Calculated properties

Formula	Space group	Case	Functional	Remark	net spin magnetic moment per cell [μB]	Maximum site-projected spin moment [μB]
magnetite (Fe3O4)	Fd-3m	Re substituting for Fe (6-fold site), 16.7% Re	HSE	doubtful	19	4.063
KFeTi2O6	C2/c, No. 15	substitutional N impurity at the O site (NO) (site 3 of 3), substituted fraction x = 1/24	LDA+U	not the ground state	19	4.079
AlHfNbO6	P4_2nm, No. 102	substitutional N impurity at the O site (NO) (site 1 of 3), 8.33% N-doped	SOGGA	-	1	0.524
wakefieldite (YVO4)	-	substitutional H impurity at the O site (H(O)), substituted fraction x = 1/24	GGA-PBEsol	-	0.926	0.505
anatase (TiO2)	-	substitutional Ag impurity at the Ti site (AgTi), substituted fraction x = 1/10	r2SCAN+D3(BJ)	-	1	0.356
MnAs2F12	-	neutral vacancy on the F sublattice (VF) (site 5 of 6) in a sheet, supercell size: 45 atoms	GGA-PBEsol	-	14	4.297
lithium niobite (LiNbO2)	-	substitutional Co impurity at the Nb site (CoNb), 5.56% Co-doped	r²SCAN	-	4	2.485
Hf2Sn2S5Se3	P3m1, No. 156	neutral vacancy on the S sublattice (VS) (site 5 of 5), supercell size: 48 atoms	r2SCAN+D3(BJ)	doubtful: the moment doesn't fit the electron count, so bands are partly filled on this k-mesh	1.527	0.166
TlInBr3	R3, No. 146	substitutional Cd impurity at the In site (CdIn) (site 2 of 2), substituted fraction x = 1/6	HSE	doubtful	0.500	0.183
pyrochlore Lu2Ru2O7	-	substitutional Pb impurity at the Ru site (PbRu), substituted fraction x = 1/8	HSEsol	-	14	1.414
Cs3Li3As2	R-3m, No. 166	neutral vacancy on the Cs sublattice (VCs) (18-fold site), supercell size: 32 atoms	GGA-PBEsol	doubtful: the moment doesn't fit the electron count, so bands are partly filled on this k-mesh	0.689	0.039
RbNaMg2Bi2	P4mm, No. 99	substitutional Li impurity at the Mg site (LiMg), substituted fraction x = 1/8	WC	doubtful	0.285	0.061